Calculated properties

Q: What does HSEsol give for Y7ScIn4N12 (space group #139) (remark: doubtful: it includes the strain energy of another functional's geometry)?
A: The energy of mixing from Sc2InN3 and Y2InN3 in the P4/mmm structure is 17.38 meV/atom.